| formula | space group | theory | remark | result |
|---|---|---|---|---|
| (10-13) GaHfO3 surface | P-31m | DFT-r2SCAN | - | surface energy per unit area 1.02 J m⁻² |
| MgPd5Te4 | C2 | DFT-PBEsol | - | heat of formation -0.40 eV per atom |
| (201) CdSiP2 surface | P4_12_12 | r2SCAN+rVV10 | may be polar | surface energy per unit area 0.78 J m⁻² |
| Lu6PtGe2Si8 | Pmm2 | DFT-r2SCAN | - | heat of formation -0.72 eV per atom |